Calculated properties

formula	symmetry	case	functional	result
Mg(OH)Cl	R3m	-	r2SCAN	net magnetic moment 0.0 μB per atom
trigonal Sc2CF2	P-3m1	-	r²SCAN+D4	net magnetic moment 0.0 μB per atom
rhombohedral Mg2Ti2CO3	R-3m	-	PBEsol	volume 10 Å³ per atom
orthorhombic LaCoGe2	Cmcm	element: Co	r2SCAN	mean screening shift of Co 2p3/2 -0.22 eV